First-principles data

* amorphous SiO2 with 4.1 OH per nm², (dimethylamino)trimethylsilane adsorbed, 1.45 nm² cell: transition-state theory on optB88-vdW//r²SCAN+rVV10 (remark: not checked against measurements; one patch of a glass that a learned potential made; the slab has a lower form) Arrhenius activation energy of molecular desorption at 250 °C 1.21 eV, log10 k_des (k_des in s⁻¹) for desorption of the intact molecule at 150 °C 4.0, log10 k_des (k_des in s⁻¹) for desorption of the intact molecule at 250 °C 6.7, log10 k_des (k_des in s⁻¹) for desorption of the intact molecule at 350 °C 8.6, log10 k_des (k_des in s⁻¹) for desorption of the intact molecule at 450 °C 9.9
* the gas-phase dissociation Ti(OMe)⁺ → Ti⁺ + OCH3: ωB97M-V//ωB97X-D3(BJ) (remark: not checked against measurements; unsure, as CCSD(T) disagrees) 0 K dissociation energy 4.35 eV
* O₂ on an otherwise clean Rh(111) surface, intact molecule, surface coverage 1.01 nm^-2: rev-vdW-DF2 (remark: the same calculation in r2SCAN+rVV10 missed its lab check) adsorption energy (negative if bound) -1.70 eV
* hexagonal lanthanum(III) oxide (space group P-3m1, No. 164), lanthanum-site aluminum, charge 0, C3 but nearly C3v symmetry, local vibrational mode: the 2nd highest of 3, mostly of atoms other than the defect's Al: RPBE at r²SCAN's lattice (remark: its lab check passed, but had no case like this) harmonic frequency ω 640 cm⁻¹
* CH₃N(CH₂)CH₃* on Al/Ir-terminated IrAl(110): rev-vdW-DF2 net Bader charge of the adsorbate -0.33 e, ΔΦ upon adsorption (1 adsorbate per 1.02 nm²) -1.00 eV, highest adsorbate normal-mode frequency (harmonic approximation) 3019 cm⁻¹
* amorphous InGaZnO4 of low density (5.24 g/cm³), Ga atom (bonded to 4 O; 3.83 Å from the defect) at an O vacancy holding one H (charge -1; as H on metal; the missing O was bonded to 1 In, 1 Ga and 1 Zn; nearest metals Ga at 1.8 Å, Zn at 2.1 Å, In at 2.3 Å, Zn at 2.9 Å and Zn at 3.2 Å): LAK on r²SCAN geometries (remark: such values missed their lab check; a learned potential made the glass; it may ionize in a larger cell; metals trap two of the electrons, and in HSE06 such forms are almost never as stable as charge +1) nuclear quadrupole coupling constant C_Q of ⁷¹Ga 11.1 MHz
* gaseous GaCl2, name: gallium dichloride: r²SCAN-D4//ωB97X-D3(BJ) (remark: not checked against measurements) vertical ionization potential 9.42 eV, IP_ad 8.27 eV, VEA 2.31 eV, EA (adiabatic) 2.94 eV, VDE of the anion 3.50 eV
* gas-phase dissociation Fe(dmbd)(CO)2 → Fe(dmbd)(CO) + CO, dmbd: 2,3-dimethylbutadiene: PBE0-D3(BJ)//ωB97X-D3(BJ) (remark: not checked against measurements; a ground state's spin is unsure) bond strength (BDE, 0 K) 1.29 eV
* 5-coordinate surface site on α-AlF₃(01-12), ligand transfer F* + SnCl4 → Cl* + SnFCl3, which hands Cl to a top Al atom (originally bonded to 5 F), cell area 1.92 nm²: RPBE//r²SCAN+rVV10 (remark: r2SCAN+rVV10 missed its lab check on barriers; a higher saddle may lie on the way; no saddle was found; the ligand ends on another atom) effective barrier including desorption, defined as the largest rise from any state to a later state 0.71 eV
* tetragonal P42/nmc Hf₀.₅Zr₀.₅O₂ with La substituting 6.25% of the cation sites and charge-compensating vacancies on 1.56% of the O sites, in-plane lattice fixed to the polar phase's (111) plane at -1% biaxial strain, most stable orientation of this phase, one Hf₁₅Zr₁₅La₂O₆₃ special quasirandom structure: HSE06 on r²SCAN+rVV10 geometries (remark: the same calculation in r2SCAN+rVV10 missed its lab check; the tetragonal cell is distorted, and is tetragonal only on average) energy difference from the polar Pca2_1 film, E − E_film(Pca2_1) 4.3 meV per formula unit
* gaseous SiBr(NMe2), name: bromo(dimethylamido)silicon: r²SCAN-D4//ωB97X-D3(BJ) (remark: not checked against measurements) vertical ionization potential 8.66 eV, IP_ad 8.20 eV, EA (adiabatic) 0.56 eV, VDE of the anion 1.45 eV
* *MoOCl₄ + *B → *MoOCl₃ + *BCl on Mo(110): rev-vdW-DF2 (remark: this method puts whole depositions too far uphill) surface reaction energy ΔE, each adsorbate in its own cell -0.35 eV
* dissociative attachment of a free electron to SnCl₃I (gas phase, products SnCl₃⁻ and I): PBE0-D3(BJ)//ωB97X-D3(BJ) (remark: not checked against measurements) thermochemical onset at 0 K -1.58 eV
* H_O in the Mo(110)/a-Al₂O₃/Mo(110) stack with 6.2 excess O per nm², 1.0 Å from the outermost atomic plane of the electrode at interface 1, coordinated by 1 Al and 3 Mo, 8.9×10¹³ cm⁻²: DFT-HSE06 (remark: one site in one model; not checked against measurements) E_f at the electrode's EF (H₂ and O₂ molecule references) 3.08 eV
* Br adatom layer on TiN(100) terminated by both N and Ti atoms, A = 1.07 nm²: rev-vdW-DF2 WF at 7.5 per nm² 5.96 eV, q_Bader per adsorbate (average, 7.5 nm⁻²) -0.44 e, WF at 8.4 per nm² 5.92 eV, q_Bader per adsorbate (average, 8.4 nm⁻²) -0.43 e, WF at 9.3 per nm² 5.82 eV, q_Bader per adsorbate (average, 9.3 nm⁻²) -0.38 e
* gas-phase ion-pair formation e⁻ + SiH3(iBu) → SiH3⁻ + iBu⁺ (rearranged) + e⁻: PBE0-D3(BJ)//ωB97X-D3(BJ) (remark: not checked against measurements) thermochemical onset at 0 K 8.58 eV
* pristine Si–Co–Si trilayer-terminated CoSi₂(111), inhibitor layer of butanethiol (bound by BuSH → C4H9S* + H*), 1.10 nm² slab cell, inhibitor loading 0.9 molecules/nm²: r²SCAN+rVV10 electronic work function (eWF) 4.53 eV
* Si3Ge (P-4m2) with Sn on 2.08% of the Ge sites (2.5×10²⁰ cm⁻³), ordered alloy, periodic array of neutral dopants, at the undoped r2SCAN lattice, no spin-orbit coupling: TASK on r²SCAN geometries (remark: not checked against measurements) valence-band shift ΔEv relative to the undoped crystal, aligned at the host cores 0.011 eV, retained spectral weight at the valence band maximum (VBM) 99 %, Sn contribution to the valence band maximum 1.4 %, shift of the conduction band minimum on doping, referenced to the host atomic cores -0.003 eV, unfolded spectral weight of the conduction band minimum 100 %, tin character of the conduction band edge 1.0 %
* gas-phase dissociation SnMe3(dmae)⁻ → SnMe2(dmae) + CH3⁻, dmae: 2-dimethylaminoethoxo: ωB97M-V//ωB97X-D3(BJ) (remark: not checked against measurements; the ion is at best metastable; a dipole-bound anion wouldn't show in this basis) 0 K dissociation energy 2.32 eV
* Li (space group Fm-3m), r2SCAN structure: LAK + Boltzmann transport with a constant mean free path (remark: not checked against measurements) orbital magnetoresistance with the field perpendicular to the current (three-axis average, field × mean free path = 100 T nm) 0.036 %, orbital magnetoresistance with the field perpendicular to the current (three-axis average, field × mean free path = 1000 T nm) 1.1 %, longitudinal orbital magnetoresistance Δρ/ρ at Bℓ = 100 T nm, averaged over three axes 0.054 %, longitudinal orbital magnetoresistance Δρ/ρ at Bℓ = 1000 T nm, averaged over three axes 1.5 %
* a-Al₂O₃ (7.2 OH/nm²), reaction O-[C2H6ClSi]* + MoO2Cl2 → O-MoO2Cl* + [C2H6ClSi]Cl at a full inhibitor layer of dichlorodimethylsilane (bound by SiMe2Cl2 + H* → SiC2H6Cl* + HCl; 3.6 per nm²), 1.11 nm² slab cell, gas phase at 10 Pa: transition-state theory on HSE06-D3(BJ)//r²SCAN+rVV10 (remark: not checked against measurements; one patch of a glass that a learned potential made; the slab has a lower form; with estimated vibrations) Arrhenius activation energy of the surface reaction starting from the adsorbed state at 400 °C 2.06 eV, base-10 logarithm of the unimolecular rate constant from the adsorbed state in s⁻¹ at 400 °C -3.1, lg(k_rev/s⁻¹), T = 400 °C 8.6, log10 of the reaction probability per surface collision at 400 °C -16.6
* amorphous 3:2:1 indium-gallium-zinc oxide, O atom (bonded to 2 In and 2 Ga at 1.86 to 2.51 Å), defect-free quenched configuration #1: DFT-r2SCAN (remark: such values missed their lab check; a learned potential made the glass) electric quadrupole coupling constant C_Q of the O-17 nucleus 3.62 MHz, asymmetry parameter of the nuclear quadrupole interaction 0.47
* first transition state (TS1) for aqueous Si-O scission in the SiO₂ model cluster Si(OH)F₂-OSiH₃ by HF in the presence of H₃O⁺, 3 further explicit waters, etchant at 1 mol/L, its parts already together, associative path; at this point: Si-F forms and H transfer: ωB97M-V/SMD//B3LYP-D4 Wiberg bond index of the Si–O bond to the leaving group 0.77, IAO partial charge of the central Si 2.04 e, charge of the departing O atom in the intrinsic atomic orbital basis -1.01 e, forming-bond Si–F Wiberg index 0.17
* gas-phase reaction Y(NEt2)3 → YH(NEt2)2 + EtN=CHMe: transition-state theory on PBE0-D3(BJ) (remark: not checked against measurements; the saddle lies below the separated products) log10 of the HPL rate constant k∞ in s⁻¹ at 200 °C -0.1, log10 of the HPL rate constant k∞ in s⁻¹ at 300 °C 3.7, log10 of the HPL rate constant k∞ in s⁻¹ at 400 °C 5.9